{"compound": "W(CO)4⁺ + C2H4 + 2e⁻ channel in electron ionization of gas-phase W(C2H4)(CO)4", "method": "r²SCAN-D4//ωB97X-D3(BJ)", "remark": "not checked against measurements", "thermochemical threshold energy at 0 K [eV]": 10.16}
{"compound": "splitting of adsorbed SiHN(C(CH3)(NCH3))(CH3) into surface-bound SiH and N,N'-dimethylacetamidinate fragments on the CsCl-type RuSi(110) face terminated by both ruthenium and silicon", "system": "Me-amd: N,N'-dimethylacetamidinate", "method": "optB88-vdW//rev-vdW-DF2", "remark": "the same calculation in rev-vdW-DF2 missed its lab check", "activation barrier from the adsorbed reactant [eV]": 0.55}
{"compound": "ZnEt2 adsorbed on bare GaN(10-10)", "system": "coverage 0.55 per nm², intact", "method": "r²SCAN+rVV10", "remark": "at best metastable, as a reacted form is lower in r2SCAN+rVV10", "shortest bond from adsorbate Zn to surface N [Å]": 2.12, "largest change in Zn-C bond length on adsorption [Å]": 0.079, "largest change in C-H bond length on adsorption [Å]": 0.021, "largest change in C-C bond length on adsorption [Å]": -0.014}
{"compound": "C", "space_group": "Fd-3m", "system": "Zn on C's site, in its lowest form at each charge", "method": "HSE", "transition level above valence band (-1/-2) [eV]": 3.03, "pressure coefficient of the transition level's height above the valence band (-1/-2) [meV/GPa]": 2, "pressure coefficient of the transition level's depth below the conduction band (-1/-2) [meV/GPa]": 3}
{"compound": "W in place of one Ru atom 4.3 Å below the Al-terminated RuAl(100) surface", "method": "BEEF-vdW on rescaled rev-vdW-DF2 geometries", "remark": "the same calculation in rev-vdW-DF2 missed its lab check on pure metals", "substitution energy (W taken from solid W, Ru returned to solid Ru) [eV]": 1.34}
{"compound": "reaction Ru(EtCp)2* → Ru(cyclo[C(CHCH3)CHCHCHCH])(EtCp)* + H* on Ru(0001) precovered with 1.3 (EtCp) per nm²", "system": "1.59 nm² cell", "method": "optB88-vdW//rev-vdW-DF2", "remark": "the same calculation in rev-vdW-DF2 missed its lab check on clean surfaces' barriers; any barrier to entering the layer is left out", "energy of the transition state relative to the gas-phase reactant [eV]": -0.59}
{"compound": "Al(N(CH3)2)3I* → Al(N(CH3)2)3* + I* on the Al-terminated Al3Ti(110) surface", "method": "r²SCAN+rVV10//rev-vdW-DF2", "remark": "this method puts whole depositions too far uphill", "reaction energy (each species adsorbed separately) [eV]": -0.52}
{"compound": "Si dangling bond (backed by two Si and one O) near the interface of SiO2 on Si(001) (model 3)", "system": "0.7 Å into the Si from interface 2, total charge 0, reaction: Si• + HF → Si-F + H", "method": "HSE", "remark": "one path at one site in one model; the released atom ends up bonded, not free; not checked against measurements", "energy of the initial state relative to the neutral dangling bond alone and HF in the gas [eV]": 0.44, "energy of the final state relative to the neutral dangling bond alone and HF in the gas [eV]": -0.28, "reaction energy from separated reactants to separated products [eV]": 0.31}